Relaxed structures from a DFT study of interstitial H near the interface of SiO2 on the polar faces of 4H-SiC (model 3)

They can include metastable forms and reference structures, such as a clean host or a free molecule. Learned potentials proposed many of the starting structures, and made any amorphous part.

A periodic cell (C91H9O62Si119, charge +1), relaxed in HSE06:
281
Lattice="11.0972 0 0 -0.4268 11.089 0 -0.2774 0.1456 26.3739" pbc="T T T"
C 4.107 4.501 0.601
C 3.259 7.478 0.591
C 0.018 0.051 0.747
C 8.014 0.789 0.682
C 5.014 1.529 0.703
C 1.94 2.187 0.742
C 10.112 3.015 0.731
C 7.119 3.768 0.68
C 1.139 5.222 0.744
C 5.49 9.646 0.693
C 9.28 5.971 0.791
C 6.296 6.712 0.764
C 0.317 8.175 0.783
C 8.485 8.981 0.808
C 2.419 10.403 0.856
Si 3.703 2.762 1.239
Si 9.74 1.278 1.294
Si 6.724 2.036 1.322
Si 0.706 3.505 1.344
Si 8.831 4.248 1.329
Si 5.835 4.984 1.311
Si 2.849 5.732 1.275
Si 5 7.936 1.317
Si 4.202 10.897 1.312
Si -0.124 6.452 1.372
Si 8.011 7.204 1.354
Si 2.01 8.633 1.384
Si 10.2 9.432 1.409
Si 7.162 10.184 1.385
Si 1.608 0.557 1.616
C 9.716 1.276 3.2
C 6.713 2.024 3.201
C 3.705 2.763 3.158
C 0.733 3.499 3.227
C 8.84 4.239 3.216
C 5.843 4.982 3.194
C 2.87 5.732 3.177
C -0.112 6.462 3.248
C 8.001 7.218 3.231
C 4.993 7.942 3.201
C 7.149 10.164 3.245
C 4.154 10.89 3.202
C 2.025 8.67 3.253
C 10.16 9.427 3.275
C 1.602 0.54 3.396
Si 8.424 2.514 3.843
Si 5.422 3.259 3.823
Si 2.444 4.004 3.832
Si 7.561 5.476 3.842
Si 4.569 6.215 3.837
Si 6.291 0.302 3.858
Si 3.331 1.054 3.889
Si 0.297 1.796 3.908
Si 10.55 4.738 3.864
Si 1.595 6.942 3.874
Si 9.709 7.695 3.883
Si 6.709 8.432 3.856
Si 3.73 9.168 3.868
Si 0.75 9.885 3.945
Si 8.863 10.653 3.879
C 6.287 0.296 5.739
C 8.425 2.513 5.732
C 5.428 3.257 5.715
C 2.449 4.003 5.727
C 10.56 4.741 5.749
C 7.564 5.477 5.73
C 4.573 6.218 5.725
C 6.707 8.429 5.74
C 3.315 1.047 5.765
C 0.309 1.788 5.778
C 1.599 6.954 5.757
C 9.707 7.698 5.764
C 3.726 9.175 5.752
C 0.748 9.903 5.81
C 8.856 10.648 5.761
Si 5.853 4.986 6.35
Si 1.598 0.555 6.406
Si 9.701 1.286 6.384
Si 6.711 2.025 6.351
Si 3.728 2.777 6.37
Si 0.746 3.516 6.385
Si 8.851 4.246 6.357
Si 2.875 5.723 6.376
Si -0.108 6.467 6.389
Si 7.995 7.202 6.369
Si 5.001 7.937 6.373
Si 2.028 8.671 6.412
Si 10.13 9.416 6.414
Si 7.143 10.149 6.373
Si 4.158 10.896 6.385
C 6.709 2.021 8.226
C 3.721 2.775 8.244
C 8.86 4.251 8.231
C 5.85 4.988 8.229
C 8.002 7.205 8.245
C 1.593 0.556 8.292
C 9.706 1.282 8.252
C 0.75 3.516 8.267
C 2.87 5.727 8.259
C -0.101 6.478 8.272
C 4.997 7.936 8.254
C 2.023 8.678 8.293
C 10.134 9.422 8.297
C 7.145 10.142 8.252
C 4.15 10.894 8.258
Si 7.144 3.756 8.831
Si 10.977 0.06 8.93
Si 7.997 0.785 8.859
Si 4.991 1.54 8.869
Si 2.029 2.286 8.917
Si 10.135 3.006 8.871
Si 4.14 4.492 8.885
Si 1.169 5.242 8.91
Si 9.288 5.982 8.877
Si 6.296 6.715 8.864
Si 3.294 7.441 8.921
Si 0.318 8.199 8.945
Si 8.432 8.918 8.919
Si 5.433 9.66 8.882
Si 2.446 10.405 8.916
C 7.991 0.773 10.725
C 4.981 1.539 10.746
C 10.136 2.996 10.745
C 7.15 3.759 10.688
C 6.305 6.72 10.736
C 10.971 0.07 10.834
C 2.033 2.294 10.819
C 4.131 4.494 10.772
C 1.163 5.247 10.803
C 9.307 5.988 10.756
C 3.285 7.438 10.824
C 8.444 8.908 10.826
C 5.43 9.654 10.761
C 2.443 10.411 10.805
C 0.325 8.215 10.858
Si 6.71 2.026 11.272
Si 8.869 4.251 11.3
Si 5.861 4.99 11.295
Si 1.594 0.565 11.434
Si 9.654 1.298 11.422
Si 0.726 3.522 11.405
Si 8.011 7.162 11.429
Si 5.011 7.923 11.383
Si 7.143 10.142 11.379
Si 4.16 10.897 11.386
Si 3.749 2.784 11.464
Si 2.859 5.707 11.47
Si -0.099 6.484 11.458
Si 2.038 8.703 11.489
Si 10.137 9.443 11.51
C 6.704 2.005 13.078
C 8.897 4.264 13.119
C 5.843 4.997 13.107
C 1.595 0.601 13.313
C 9.598 1.312 13.343
C 0.696 3.53 13.281
C 8.016 7.114 13.35
C 5.017 7.89 13.252
C 7.13 10.117 13.25
C 4.18 10.893 13.267
C 3.784 2.792 13.438
C 2.851 5.687 13.424
C -0.073 6.499 13.373
C 2.071 8.734 13.421
C 10.145 9.471 13.466
Si 6.316 0.342 13.762
Si 0.226 1.808 13.831
Si 8.269 2.666 13.843
Si 4.62 6.148 13.849
Si 6.73 8.359 13.829
Si 3.35 1.035 13.909
Si 5.638 3.311 13.872
Si 10.501 4.773 13.879
Si 7.524 5.273 13.863
Si 2.377 3.925 14.028
Si 1.638 7.009 14.027
Si 9.702 7.694 14.002
Si 3.847 9.171 13.954
Si 8.767 10.67 13.986
Si 0.796 10.006 14.059
C 7.151 3.74 15.084
O 6.448 0.567 15.376
O 0.077 1.885 15.442
O 3.411 0.854 15.531
O 10.196 4.849 15.509
O 4.836 5.946 15.459
H 9.683 7.665 15.483
O 6.7 8.256 15.452
O 4.224 9.148 15.582
O 8.451 10.682 15.618
O 2.038 3.65 15.658
O 1.756 7.211 15.664
O 1.003 10.26 15.703
H 7.154 3.735 16.168
Si 7.105 11.103 16.437
Si 1.001 2.666 16.504
Si 5.546 8.746 16.474
Si 2.383 0.186 16.583
Si 10.503 4.902 17.093
Si 4.694 6.054 17.052
Si 1.849 6.776 17.219
O 1.691 1.466 17.321
O 6.294 9.951 17.26
O 7.911 1.192 17.457
O -0.002 3.452 17.499
O 0.57 5.899 17.497
O 3.162 5.896 17.48
O 5.209 7.534 17.488
O 5.484 4.859 17.774
O 2.701 10.555 17.811
O 9.316 5.505 18.026
O 1.815 7.866 18.416
Si 7.599 1.673 18.941
O 7.022 3.178 18.982
Si 5.714 4.104 19.176
Si 9.613 6.287 19.439
O 10.503 7.659 19.441
Si 2.567 10.549 19.42
O 4.46 3.181 19.621
O 6.534 0.691 19.682
Si 0.904 8.233 19.713
O 8.989 1.626 19.776
O 1.149 9.842 19.842
O 3.818 9.634 19.924
O 8.163 6.71 19.999
O 3.051 0.951 20.073
O 5.98 5.223 20.309
O 10.387 5.194 20.37
O 5.852 7.87 20.525
Si 3.842 2.194 20.752
Si 6.759 6.556 20.765
Si 4.768 8.956 21.036
O 1.363 7.646 21.172
Si 6.277 0.618 21.285
Si 9.047 1.699 21.377
O 5.021 1.554 21.664
O 5.581 10.178 21.745
O 2.93 3.071 21.757
O 9.446 3.177 21.841
Si 10.353 4.507 21.824
O 10.1 0.644 22.005
O 7.6 1.251 21.979
O 2.811 5.73 22.103
O 3.805 8.184 22.08
O 7.095 6.36 22.345
Si 2.473 7.302 22.29
O 0.704 4.179 22.435
Si 2.303 4.28 22.611
O 9.635 5.553 22.807
O 8.675 9.631 23.264
Si 8.229 5.985 23.417
Si 9.443 11.043 23.43
O 2.022 7.614 23.871
O -0.168 11.007 24.121
O 2.703 4.218 24.202
O 8.587 7.277 24.303
Si 7.979 8.733 24.419
O 9.015 0.816 24.487
O 7.747 4.908 24.493
O 6.362 8.631 24.514
O 5.267 4.123 24.618
O 7.136 2.43 24.677
O 5.922 11.122 24.693
O 4.102 6.421 24.763
O 3.842 9.205 24.764
Si 3.914 4.829 25.107
Si 3.161 7.705 25.064
H 2.404 10.262 25.143
Si 7.574 0.996 25.208
Si 6.748 3.878 25.201
Si 5.348 9.701 25.22
Si 0.675 0.477 25.556
O 1.342 1.973 25.702
O 8.465 9.423 25.79
O 1.737 10.609 25.78
H 4.761 1.662 25.98
H 9.858 3.19 26.008
H 0.809 5.359 26.02
H 6.038 6.858 26.044
H 9.029 6.133 26.076
H 0.025 8.313 26.059

A periodic cell (C91H9O62Si119, net moment 1 μB), relaxed in HSE06:
281
Lattice="11.0972 0 0 -0.4268 11.089 0 -0.2774 0.1456 26.3739" pbc="T T T"
C 3.228 7.519 0.547
C 4.075 4.517 0.609
C 2.301 10.5 0.589
C 7.952 0.815 0.722
C 4.97 1.566 0.704
C 1.955 2.204 0.745
C 10.066 3.025 0.747
C 7.086 3.778 0.69
C 1.1 5.245 0.73
C 5.445 9.673 0.666
C 9.233 5.985 0.807
C 6.253 6.724 0.771
C 0.238 8.202 0.775
C 8.417 8.971 0.869
C 10.934 0.065 1.032
Si 2.814 5.77 1.249
Si 1.952 8.749 1.229
Si 4.081 10.919 1.215
Si 6.668 2.051 1.331
Si 3.676 2.788 1.282
Si 0.683 3.505 1.302
Si 8.795 4.262 1.339
Si 5.798 4.997 1.312
Si 4.958 7.966 1.295
Si 9.643 1.314 1.36
Si -0.163 6.476 1.363
Si 7.959 7.207 1.378
Si 7.102 10.203 1.395
Si 1.538 0.553 1.508
Si 10.114 9.421 1.481
C 6.674 2.046 3.216
C 3.685 2.79 3.186
C 0.709 3.51 3.204
C 8.807 4.255 3.229
C 5.813 4.998 3.2
C 2.839 5.758 3.16
C -0.146 6.478 3.245
C 4.959 7.963 3.189
C 1.989 8.714 3.166
C 4.109 10.911 3.151
C 1.568 0.554 3.341
C 9.66 1.308 3.26
C 7.962 7.227 3.254
C 10.115 9.425 3.337
C 7.109 10.18 3.258
Si 6.239 0.318 3.84
Si 5.391 3.278 3.836
Si 2.412 4.026 3.82
Si 4.537 6.237 3.824
Si 1.568 6.986 3.827
Si 3.685 9.197 3.822
Si 3.287 1.063 3.857
Si 0.276 1.803 3.887
Si 8.38 2.538 3.869
Si 10.528 4.748 3.851
Si 7.528 5.49 3.851
Si 9.675 7.697 3.902
Si 6.67 8.448 3.857
Si 0.726 9.911 3.916
Si 8.822 10.669 3.898
C 6.255 0.31 5.736
C 5.405 3.274 5.728
C 2.424 4.022 5.723
C 10.54 4.751 5.746
C 7.539 5.489 5.742
C 4.55 6.234 5.721
C 1.577 6.979 5.733
C 6.681 8.442 5.747
C 3.697 9.191 5.729
C 3.288 1.06 5.751
C 0.291 1.799 5.772
C 8.394 2.531 5.755
C 9.681 7.701 5.782
C 0.728 9.918 5.798
C 8.826 10.661 5.779
Si 1.578 0.566 6.394
Si 9.681 1.3 6.382
Si 6.682 2.036 6.356
Si 3.702 2.788 6.359
Si 0.725 3.526 6.377
Si 8.831 4.261 6.361
Si 5.828 5 6.351
Si 2.85 5.743 6.36
Si -0.124 6.478 6.379
Si 7.969 7.213 6.374
Si 4.972 7.954 6.362
Si 2.006 8.689 6.395
Si 10.111 9.428 6.407
Si 7.113 10.164 6.373
Si 4.129 10.909 6.37
C 6.692 2.029 8.235
C 3.705 2.782 8.242
C 8.848 4.262 8.239
C 5.835 4.999 8.235
C 1.58 0.564 8.291
C 9.693 1.293 8.257
C 0.736 3.524 8.267
C 2.855 5.738 8.254
C -0.111 6.486 8.271
C 7.986 7.216 8.253
C 4.98 7.948 8.252
C 2.01 8.688 8.288
C 10.121 9.431 8.298
C 7.127 10.153 8.258
C 4.133 10.902 8.256
Si 7.131 3.765 8.831
Si 10.966 0.069 8.927
Si 7.984 0.793 8.86
Si 4.976 1.546 8.867
Si 2.015 2.292 8.913
Si 10.124 3.015 8.872
Si 4.125 4.5 8.879
Si 1.157 5.249 8.906
Si 9.278 5.993 8.877
Si 6.281 6.726 8.864
Si 3.28 7.45 8.916
Si 0.308 8.207 8.94
Si 8.419 8.929 8.918
Si 5.417 9.669 8.882
Si 2.434 10.413 8.913
C 7.987 0.778 10.73
C 10.133 3.001 10.749
C 7.146 3.763 10.693
C 6.3 6.726 10.739
C 10.967 0.075 10.837
C 4.975 1.542 10.752
C 2.028 2.297 10.821
C 4.127 4.498 10.771
C 1.161 5.251 10.806
C 9.305 5.994 10.76
C 3.281 7.442 10.827
C 8.439 8.916 10.83
C 5.425 9.659 10.768
C 2.442 10.415 10.811
C 0.323 8.22 10.86
Si 6.705 2.029 11.276
Si 8.867 4.257 11.302
Si 5.858 4.994 11.292
Si 1.592 0.568 11.434
Si 9.651 1.302 11.423
Si 0.723 3.525 11.405
Si 8.009 7.168 11.427
Si 5.007 7.926 11.387
Si 7.138 10.148 11.385
Si 4.16 10.901 11.396
Si 3.745 2.788 11.462
Si 2.858 5.71 11.47
Si -0.098 6.489 11.459
Si 2.037 8.706 11.492
Si 10.137 9.448 11.51
C 6.707 2.006 13.085
C 8.905 4.267 13.124
C 5.851 4.995 13.105
C 1.601 0.6 13.317
C 9.601 1.312 13.349
C 0.701 3.529 13.286
C 8.023 7.115 13.349
C 5.022 7.886 13.262
C 7.134 10.12 13.261
C 4.193 10.894 13.286
C 3.789 2.793 13.439
C 2.862 5.683 13.43
C -0.064 6.501 13.379
C 2.08 8.732 13.431
C 10.153 9.472 13.469
Si 6.331 0.349 13.79
Si 0.232 1.806 13.833
Si 8.275 2.668 13.845
Si 6.738 8.359 13.831
Si 3.357 1.037 13.912
Si 5.644 3.313 13.874
Si 10.511 4.774 13.883
Si 7.53 5.275 13.863
Si 4.633 6.14 13.861
Si 2.382 3.921 14.032
Si 1.653 7.003 14.035
Si 9.709 7.695 14.003
Si 3.858 9.168 13.967
Si 8.777 10.668 13.991
Si 0.807 10.005 14.065
C 7.158 3.743 15.086
O 6.506 0.591 15.406
O 0.09 1.868 15.445
O 3.423 0.865 15.535
O 10.225 4.853 15.518
O 4.878 5.911 15.468
H 9.688 7.665 15.485
O 6.719 8.248 15.453
O 4.245 9.137 15.597
O 8.479 10.663 15.627
O 2.044 3.636 15.663
O 1.803 7.179 15.674
O 1.03 10.254 15.711
H 7.164 3.735 16.17
Si 1.012 2.647 16.509
Si 5.571 8.729 16.483
Si 7.151 11.094 16.472
Si 2.41 0.181 16.591
Si 10.545 4.893 17.101
Si 4.769 6.006 17.07
Si 1.919 6.733 17.226
O 1.703 1.452 17.331
O 6.313 9.939 17.266
O 8.021 1.12 17.54
O 0.001 3.426 17.501
O 0.648 5.846 17.509
O 3.233 5.848 17.49
O 5.26 7.501 17.488
O 5.586 4.822 17.797
O 2.756 10.563 17.807
O 9.375 5.513 18.035
O 1.891 7.84 18.406
Si 7.756 1.601 19.042
O 7.186 3.123 19.033
Si 5.865 4.054 19.197
Si 9.674 6.295 19.449
O 10.581 7.654 19.414
Si 2.661 10.538 19.421
O 4.615 3.129 19.645
Si 0.981 8.22 19.702
O 6.657 0.647 19.763
O 1.242 9.827 19.835
O 9.127 1.464 19.912
O 3.912 9.607 19.887
O 8.232 6.761 19.978
O 3.185 0.924 20.095
O 6.121 5.189 20.315
O 10.399 5.199 20.408
O 5.912 7.842 20.498
Si 3.978 2.163 20.791
Si 6.847 6.557 20.765
Si 4.831 8.921 21.022
O 1.41 7.616 21.154
Si 6.396 0.562 21.367
Si 9.203 1.588 21.531
O 5.163 1.543 21.712
O 3.037 3.057 21.747
O 9.468 3.14 21.839
Si 10.383 4.46 21.843
O 5.622 10.124 21.778
O 3.851 8.135 22.027
O 7.749 1.093 22.086
O 2.845 5.694 22.079
O 10.339 0.725 22.307
O 7.196 6.396 22.338
Si 2.519 7.266 22.274
O 0.757 4.115 22.38
Si 2.351 4.241 22.596
O 9.676 5.462 22.878
Si 8.284 5.993 23.449
O 8.972 9.683 23.435
O 2.079 7.608 23.837
Si 9.765 11.075 23.752
H 3.046 10.649 23.953
O 3.066 0.403 24.176
O 2.705 4.2 24.19
O 8.723 7.286 24.293
O 7.678 4.982 24.524
O 6.534 8.653 24.528
Si 8.152 8.757 24.471
O 0.093 10.892 24.514
O 5.251 4.036 24.639
O 9.174 0.828 24.685
O 7.264 2.457 24.681
O 4.025 9.095 24.657
O 6.045 11.116 24.687
O 4.12 6.373 24.757
Si 3.224 7.701 25.032
Si 3.912 4.79 25.114
Si 7.663 1.012 25.244
Si 6.749 3.87 25.211
Si 5.449 9.688 25.198
Si 1.883 0.357 25.279
O 1.609 1.934 25.722
O 8.551 9.4 25.888
H 4.707 1.737 25.98
H 9.789 3.147 26.024
H 0.769 5.4 26.006
H 8.971 6.147 26.093
H 6.026 6.863 26.052
H -0.131 8.376 26.057

A periodic cell (C91H9O62Si119, charge -1), relaxed in HSE06:
281
Lattice="11.0972 0 0 -0.4268 11.089 0 -0.2774 0.1456 26.3739" pbc="T T T"
C 4.094 4.508 0.615
C 3.246 7.511 0.556
C 2.319 10.494 0.609
C 7.988 0.805 0.722
C 4.994 1.557 0.711
C 7.107 3.77 0.694
C 1.117 5.24 0.738
C 5.468 9.664 0.665
C 1.971 2.195 0.752
C 10.088 3.01 0.757
C 9.254 5.977 0.812
C 6.278 6.719 0.775
C 0.256 8.201 0.782
C 10.985 0.061 0.892
C 8.449 8.973 0.869
Si 1.963 8.753 1.231
Si 4.09 10.91 1.211
Si 9.734 1.253 1.343
Si 6.701 2.034 1.329
Si 3.689 2.77 1.284
Si 0.702 3.492 1.302
Si 8.823 4.246 1.339
Si 5.821 4.991 1.311
Si 2.831 5.763 1.252
Si 4.979 7.962 1.294
Si -0.143 6.482 1.364
Si 7.99 7.212 1.379
Si 10.164 9.498 1.447
Si 7.131 10.199 1.39
Si 1.488 0.528 1.498
C 6.695 2.041 3.218
C 3.707 2.786 3.192
C 0.727 3.505 3.21
C 8.825 4.25 3.233
C 5.833 4.993 3.203
C 2.858 5.752 3.165
C -0.127 6.473 3.25
C 4.978 7.958 3.191
C 2.007 8.708 3.173
C 4.131 10.906 3.156
C 1.595 0.556 3.347
C 9.673 1.308 3.265
C 7.981 7.222 3.257
C 10.13 9.418 3.33
C 7.128 10.176 3.26
Si 6.259 0.312 3.834
Si 5.411 3.271 3.831
Si 2.43 4.018 3.816
Si 10.547 4.743 3.847
Si 7.55 5.486 3.846
Si 4.556 6.232 3.82
Si 1.585 6.984 3.824
Si 3.701 9.194 3.818
Si 3.3 1.056 3.851
Si 0.291 1.791 3.88
Si 8.405 2.527 3.864
Si 9.697 7.704 3.892
Si 6.691 8.446 3.851
Si 0.737 9.915 3.905
Si 8.85 10.668 3.886
C 6.275 0.306 5.737
C 5.424 3.27 5.729
C 2.442 4.017 5.726
C 10.557 4.747 5.749
C 7.557 5.485 5.743
C 4.568 6.229 5.722
C 1.595 6.974 5.735
C 6.699 8.438 5.747
C 3.716 9.187 5.731
C 3.309 1.056 5.755
C 0.308 1.796 5.776
C 8.41 2.53 5.76
C 9.698 7.696 5.783
C 0.745 9.914 5.798
C 8.844 10.656 5.78
Si 5.846 4.996 6.345
Si 1.596 0.562 6.384
Si 9.698 1.296 6.373
Si 6.701 2.033 6.35
Si 3.72 2.783 6.353
Si 0.742 3.52 6.371
Si 8.848 4.256 6.356
Si 2.866 5.738 6.354
Si -0.108 6.474 6.373
Si 7.988 7.209 6.366
Si 4.99 7.951 6.355
Si 2.022 8.686 6.387
Si 10.129 9.424 6.397
Si 7.134 10.161 6.365
Si 4.148 10.905 6.365
C 6.708 2.024 8.236
C 3.722 2.779 8.243
C 8.865 4.259 8.24
C 5.852 4.995 8.235
C 1.597 0.56 8.29
C 9.709 1.288 8.256
C 0.753 3.52 8.268
C 2.872 5.734 8.254
C -0.094 6.482 8.271
C 8.003 7.212 8.253
C 4.996 7.943 8.252
C 2.026 8.683 8.287
C 10.138 9.427 8.297
C 7.144 10.148 8.258
C 4.151 10.898 8.257
Si 7.148 3.76 8.826
Si 10.983 0.065 8.919
Si 8.001 0.789 8.854
Si 4.992 1.542 8.862
Si 2.031 2.288 8.906
Si 10.14 3.01 8.866
Si 4.141 4.496 8.873
Si 1.173 5.245 8.901
Si 9.294 5.989 8.871
Si 6.297 6.722 8.858
Si 3.296 7.447 8.909
Si 0.324 8.204 8.933
Si 8.436 8.925 8.911
Si 5.434 9.665 8.876
Si 2.45 10.409 8.906
C 8.002 0.774 10.729
C 10.148 2.997 10.747
C 7.161 3.759 10.692
C 6.315 6.721 10.737
C -0.114 0.071 10.835
C 4.991 1.538 10.751
C 2.043 2.293 10.82
C 4.142 4.494 10.77
C 1.176 5.247 10.805
C 9.32 5.99 10.758
C 3.297 7.438 10.825
C 8.455 8.912 10.829
C 5.44 9.654 10.767
C 2.457 10.411 10.809
C 0.338 8.216 10.859
Si 6.72 2.025 11.27
Si 8.882 4.253 11.296
Si 5.873 4.99 11.287
Si 1.607 0.564 11.428
Si 9.666 1.298 11.416
Si 0.739 3.521 11.4
Si 8.024 7.164 11.421
Si 5.022 7.922 11.381
Si 7.154 10.144 11.379
Si 4.174 10.896 11.389
Si 3.759 2.784 11.456
Si 2.873 5.706 11.464
Si -0.083 6.485 11.453
Si 2.051 8.701 11.486
Si 10.152 9.444 11.504
C 6.722 2.001 13.081
C 8.918 4.263 13.12
C 5.865 4.991 13.102
C 1.615 0.596 13.314
C 9.615 1.308 13.346
C 0.715 3.525 13.283
C 8.037 7.111 13.346
C 5.037 7.882 13.258
C 7.148 10.116 13.258
C 4.206 10.89 13.282
C 3.803 2.789 13.438
C 2.875 5.679 13.428
C -0.05 6.496 13.377
C 2.093 8.727 13.428
C 10.167 9.468 13.467
Si 6.343 0.344 13.783
Si 0.246 1.801 13.828
Si 8.289 2.663 13.84
Si 6.752 8.355 13.826
Si 3.37 1.032 13.908
Si 5.658 3.309 13.869
Si 10.524 4.77 13.879
Si 7.544 5.27 13.858
Si 4.646 6.137 13.855
Si 2.396 3.917 14.027
Si 1.666 6.999 14.031
Si 9.723 7.69 13.999
Si 3.871 9.163 13.961
Si 8.79 10.664 13.987
Si 0.82 10.001 14.06
C 7.172 3.738 15.083
O 6.512 0.583 15.4
O 0.103 1.863 15.441
O 6.733 8.243 15.449
O 3.435 0.858 15.532
O 10.236 4.846 15.515
O 4.888 5.911 15.464
H 9.701 7.66 15.481
O 4.257 9.131 15.593
O 8.489 10.662 15.624
O 2.057 3.632 15.661
O 1.811 7.179 15.672
O 1.04 10.25 15.707
H 7.178 3.73 16.167
Si 1.025 2.643 16.504
Si 5.583 8.724 16.478
Si 7.159 11.091 16.465
Si 2.421 0.175 16.587
Si 10.554 4.887 17.097
Si 4.777 6.004 17.064
Si 1.926 6.731 17.223
O 1.715 1.448 17.327
O 6.326 9.934 17.261
O 8.02 1.123 17.529
O 0.012 3.42 17.496
O 0.659 5.838 17.502
O 3.241 5.849 17.485
O 5.272 7.497 17.484
O 5.588 4.814 17.786
O 2.763 10.553 17.803
O 9.384 5.508 18.03
O 1.893 7.833 18.406
Si 7.751 1.6 19.033
O 7.182 3.122 19.022
Si 5.86 4.049 19.19
O 10.586 7.643 19.415
Si 2.664 10.529 19.419
Si 9.681 6.282 19.452
O 4.609 3.124 19.631
O 6.647 0.646 19.746
Si 0.986 8.211 19.708
O 1.243 9.82 19.828
O 9.124 1.465 19.893
O 3.913 9.597 19.883
O 8.236 6.741 19.977
O 3.183 0.92 20.082
O 6.112 5.188 20.302
O 10.414 5.182 20.396
O 5.921 7.838 20.495
Si 3.971 2.16 20.783
Si 6.849 6.546 20.767
Si 4.836 8.915 21.021
O 1.419 7.613 21.157
Si 6.392 0.563 21.355
Si 9.204 1.578 21.517
O 5.155 1.538 21.698
O 3.032 3.058 21.733
O 9.483 3.129 21.826
Si 10.392 4.451 21.84
O 5.629 10.123 21.762
O 3.858 8.126 22.021
O 7.739 1.11 22.06
O 2.849 5.69 22.071
O 10.327 0.687 22.259
O 7.191 6.369 22.334
Si 2.527 7.26 22.284
O 0.765 4.115 22.383
Si 2.359 4.238 22.601
O 9.677 5.464 22.854
Si 8.286 5.977 23.449
O 8.965 9.66 23.414
Si 9.766 11.054 23.726
O 2.087 7.597 23.841
H 3.014 10.632 24.017
O 3.058 0.396 24.235
O 2.725 4.198 24.186
O 8.713 7.272 24.285
O 0.121 10.886 24.409
O 7.703 4.949 24.514
O 6.518 8.635 24.486
Si 8.138 8.746 24.458
O 9.16 0.829 24.612
O 5.269 4.044 24.638
O 7.251 2.435 24.686
O 4.027 9.087 24.659
O 6.057 11.101 24.684
O 4.125 6.368 24.757
Si 3.232 7.697 25.046
Si 3.928 4.785 25.124
Si 7.681 0.994 25.247
Si 6.763 3.853 25.22
Si 5.457 9.677 25.195
Si 1.831 0.353 25.313
O 1.646 1.955 25.722
O 8.512 9.386 25.87
H 4.721 1.723 25.986
H 9.82 3.127 26.034
H 0.787 5.395 26.014
H 8.994 6.142 26.098
H 6.048 6.86 26.056
H -0.109 8.38 26.063
